1. low-density amorphous structure of InGaZnO4 at 5.53 grams per cubic centimetre, In atom (bonded to 5 O; 3.45 Å from the defect) at interstitial H (charge -1; as H on metal; nearest metals In at 1.8 Å, In at 2.1 Å, Zn at 2.9 Å, In at 3.4 Å and In at 3.5 Å): DFT-r2SCAN (remark: not checked against measurements; a learned potential made the glass; usually not the lowest form at this charge; without the cell's charged background, about 0.2 eV higher per unit of positive charge; with the core hole its sign may differ) initial-state In 1s binding-energy shift (relative to its element's mean in the defect-free film) -0.41 eV, initial-state In 1s binding-energy shift (relative to the same atom without the defect) -0.12 eV